Computed values

[a learned potential] CrF2 [P21/c]: relative energy ΔE of the most stable other search candidate vs. this crystal (both optimised with a machine-learned potential alone) = 7 meV per atom
[a learned potential] orthorhombic ordered Cs0.6Li0.4F [Amm2, orthorhombic]: relative energy ΔE of the most stable other search candidate vs. this crystal (both optimised with a machine-learned potential alone) = -142 meV per atom
[a learned potential] orthorhombic potassium beryllium hydride (KBeH3) [Immm, orthorhombic]: relative energy ΔE of the most stable other search candidate vs. this crystal (both optimised with a machine-learned potential alone) = -68 meV per atom
[a learned potential] O1-CoO2: relative energy ΔE of the most stable other search candidate vs. this crystal (both optimised with a machine-learned potential alone) = -89 meV per atom
[a learned potential] trigonal silver gold sulfide (Ag2Au4S3) [P-3m1, trigonal]: relative energy ΔE of the most stable other search candidate vs. this crystal (both optimised with a machine-learned potential alone) = -43 meV per atom